Computed values

At the LDA level, La6BiO12 in R-3, no. 148 shows a density of states within about 0.4 eV of the Fermi energy of 0.796 states/eV per atom. According to N12, TaW7 in P-4m2, no. 115 has a density of states within about 0.4 eV of the Fermi energy of 0.527 states/eV per atom. At the GGA-PBEsol level, the C_N defect (site 2 of 3) in ScHf5N5 in P-1, no. 2 (site fraction 1/15) shows a density of states within about 0.4 eV of the Fermi energy of 0.309 states/eV per atom. According to GGA-PBEsol, the Fe_Co defect (site 2 of 4) in Ru5Co7 in P-6m2, no. 187 (14.3% Fe-doped) (remark: doubtful) has a density of states within about 0.4 eV of the Fermi energy of 1.163 states/eV per atom, a spin polarisation of the electronic states near the Fermi level of -14.26 %, a M_tot per cell of 8.252 μ_B and a highest spin moment of any atom of 2.413 μ_B. According to HSE06, the Mg_Si^{0} defect in Mg2Rh2Si in P4/mbm, no. 127 (40 atoms per supercell) has a density of states within about 0.4 eV of the Fermi energy of 0.285 states/eV per atom. According to r²SCAN, the Vac_Mg^{0} defect in BaMg4In8 in C2/m, no. 12 (26 atoms per supercell) has a density of states within about 0.4 eV of the Fermi energy of 0.405 states/eV per atom. At the WC level, BaSbAsP in C2 shows a density of states within about 0.4 eV of the Fermi energy of 0.153 states/eV per atom. At the HSE06 level, the Au_Al defect (site 1 of 2) in D022 tantalum trialuminide (site fraction 1/27) shows a density of states within about 0.4 eV of the Fermi energy of 0.194 states/eV per atom. According to HSE03, a neutral S vacancy in CuIn2S2Se2 in C2 (35-atom cell) has a density of states within about 0.4 eV of the Fermi energy of 0.487 states/eV per atom. According to GGA-PBEsol, Cu substituting for Pd in MgScPd4Ga2 in P4/mmm (1 in 16) has a density of states within about 0.4 eV of the Fermi energy of 0.446 states/eV per atom. According to LDA, Ti5In6 in Immm, no. 71 has a density of states within about 0.4 eV of the Fermi energy of 0.903 states/eV per atom. At the HSE06 level, a neutral Mg vacancy (next to 6 Al, 1 Ba and 7 Mg) in BaMg7Al5 in Cm (26-atom cell) shows a density of states within about 0.4 eV of the Fermi energy of 0.351 states/eV per atom.